According to DFT (PBE), a (001) thin film of dibarium stannate (about 13 Å thick, with Pb for the outermost Ba) has a calculated smallest direct gap of 2.802 eV.
According to DFT (PBEsol), Ge substituting for Al in B2 IrAl (Pm-3m) (12.5% Ge) (remark: doubtful) has an electronic density of states near the Fermi level (within about 0.4 eV) of 0.424 states/eV per atom.
At the DFT (PBE) level, a (11-20) slab of RuW (R-3m) (8.3 Å film) shows an electronic density of states near the Fermi level (within about 0.2 eV) of 0.929 states/eV per atom.
At the PBE+D3(BJ) level, a (11-20) slab of Cd₂SSe (P3m1) (6.4 Å film) shows an electron affinity χ of 3.9 eV.
At the LDA (VWN) level, the (001) surface of Au (Fm-3m) (4.1 Å film) shows an electronic density of states near the Fermi level (within about 0.2 eV) of 0.373 states/eV per atom.
At the DFT (r2SCAN) level, Ge₂₃AsSi₈ (P3m1) (remark: doubtful) shows a highest spin magnetic moment among all atomic sites of 0.001 Bohr magnetons.
At the SCAN level, Hf replacing Ta (Hf_Ta) in NbTaN₂ (Imm2) (1 in 9) (remark: doubtful: it includes the strain energy of another functional's geometry) shows a substitutional energy of -0.5 eV.
According to rev-vdW-DF2, PbSn2O3 (P21/m) has a calculated E_g of 0.6 eV.
At the DFT (LDA) level, an ultrathin sheet of MoWS₂Se₂ (Cm) (1 layer) shows an electron affinity χ of 4.0 eV.
At the r2SCAN+rVV10 level, IrNiSi₂ (Pmn2₁) (remark: doubtful: it includes the strain energy of another functional's geometry) shows a ΔE_f of -0.6 eV per atom.
According to DFT (PBEsol), TiNbO4 (Pmn21) has a ΔE_f of -2.9 eV per atom.
According to DFT (r2SCAN), a neutral Si-on-Be antisite (Si_Be) in chalcopyrite BeSiAs₂ (I-42d) (32-atom cell, from the pure elements) has an E_f of 2.9 eV.
According to PET-OMAD-S (machine-learned potential), a (11-20) slab of Sn₂GeSeTe₂ (P3m1) (6.4 Å film) has a γ_surf of 0.5 J m⁻².
According to PET-OMAD-S (machine-learned potential), a neutral C interstitial in HfMo2 (Fd-3m) (24-atom cell, Hf-rich) has an E_f of 1.1 eV.
At the DFT (r2SCAN) level, a neutral In-on-Sb antisite (In_Sb) (next to 4 Al) in Al₂GaIn₃Sb₆ (P3m1) (36-atom cell, from the pure elements) (remark: doubtful) shows an E_f of 2.0 eV.
According to rev-vdW-DF2, CdZn₃Cl₈ (R-3m) (remark: doubtful) has a harmonic average of the effective mass of holes over crystal directions of 1.399 m₀.
At the DFT (PBEsol) level, the (11-20) surface of PbSiGe2 (P3m1) (4.2 Å film) shows an E_vac − E_VBM of 4.9 eV.
At the DFT (PBE) level, a (10-10) slab of InScF₆ (R-3) (8.1 Å film) (remark: doubtful: the cells may differ in a second way, such as a distortion that only some of them made, so their differences needn't come from the stated change) shows an E_vac − E_VBM of 8.8 eV.
At the r2SCAN+D3(BJ) level, a (001) thin film of tantalum disilicide (about 8 Å thick, with Ge for the outermost Si) shows an electronic density of states near the Fermi level (within about 0.2 eV) of 0.516 states/eV per atom.
At the DFT (PBE) level, Nb substituting for Mo in a sheet of MoSe2 (14.3% Nb) (remark: doubtful: the moment doesn't fit the electron count, so bands are partly filled on this k-mesh) shows a total spin magnetic moment of the cell of 0.548 Bohr magnetons and a highest spin magnetic moment among all atomic sites of 0.086 Bohr magnetons.
At the DFT (PBE) level, F replacing O (F_O) (site 2 of 4) in magnesium aluminium oxide (R3m) (1 in 16) shows a lattice parameter along the a axis of 5.800 Å, a unit-cell parameter c of 14.40 Å, an average distance from the dopant site to its 4 nearest neighbors of 2.099 Å and a per-atom volume change ΔV/V_0 of 3.262 %.
According to revPBE, TiTaSr₂O₆ (Fm-3m) (remark: doubtful: the cell and its end members may not have kept one structure) has a formation energy referenced to the Pm-3m phases of SrTiO₃ and SrTaO₃ of -52.36 meV/atom.
At the WC level, a (11-20) slab of Pb₃S₂Se (P-3m1) (6.3 Å film) (remark: doubtful: it includes the strain energy of another functional's geometry) shows a γ_surf of 0.6 J m⁻².
According to MACE-MPA-0 (machine-learned potential), ZnCdSnMgO₄ (Pmmm) has an isotropic shear modulus μ (Hill approximation) of 34.64 GPa, a VRH-averaged elastic modulus E of 94.71 GPa and a highest zone-center phonon frequency of the computed cell of 407.1 cm⁻¹.